Simulation summary

We ran r²SCAN+rVV10 on Zn3GaS4Br [I-4] and found that its volume is 21.3 Å³/atom.